CeIn₂GaI₆ (space group No. 146) by r2SCAN+U shifted to the HSE06 gap => n_o(589 nm) 2.20, refractive index n_c at 589 nm 2.16
Rb₃Ce₂ThSe₆ (space group No. 12) by r2SCAN+rVV10 => density of electronic states at ε_F 0.69 per eV per atom